beta-BaZn2As2 in I4/mmm, neutral As vacancy, 25-atom cell by GGA-PBE (remark: doubtful) → DOS within ~0.4 eV of EF 0.157 states/eV per atom
rutile-type zirconia by LAK (remark: doubtful: it includes the strain energy of another functional's geometry) → ΔHf -3.77 eV atom⁻¹; vs lab value: ZrO2 (phase not stated): formation enthalpy -1090 kJ/mol (298 K)
2H-gallium antimonide, (10-10) facet, 14.9 Å thick by DFT-LDA (remark: doubtful: it includes the strain energy of another functional's geometry) → γ_surf 0.54 J m⁻²
Al2AsSb in R3m, neutral Al vacancy (next to 1 As and 3 Sb), under +1.5% of biaxial strain in the (0001) plane ({111} on the underlying cubic axes), 52-atom cell, from the pure elements by RPBE (remark: doubtful: it includes the strain energy of another functional's geometry) → formation enthalpy 2.05 eV